Mg₄Ag₃In [#123], point defect Tl_In, 1 out of 4
functional: DFT (LDA)
density of states within about 0.4 eV of the Fermi level: 0.264 states/eV per atom